First-principles data

Within hybrid DFT (HSE06), chromium copper scandium nitride (CrCu2ScN) (P4/mmm, No. 123) (remark: doubtful: a reported test of magnetic order or of stability may not show what is said of it) is found to have a net spin moment of 0.57 μ_B/atom.
WVMo2S8 (P-6m2) (on the lattice of WHfMo2S8) was studied in HISS, where its largest local magnetic moment (spin contribution) equals 1.202 μB.